* TiVC₂ (space group R3̄m): time-dependent r²SCAN position of the main maximum of −Im(1/ε) in TD-DFT 24.9 eV
* LiSrPO4 (space group P31c): r²SCAN energy above the lowest-energy combination of other phases 12 meV/atom
* In2Al3Sb5 (space group C2), carriers: electrons: a model fitted to full electron-phonon transport (PBEsol, on bands fitted to HSE06's, with spin-orbit coupling) (remark: not converged) peak thermoelectric power factor for electron doping 110.0 μW/(cm K²)
* Rb₃KGa₄O₈ (space group P2₁2₁2₁): HSE06 computed lowest direct bandgap 4.87 eV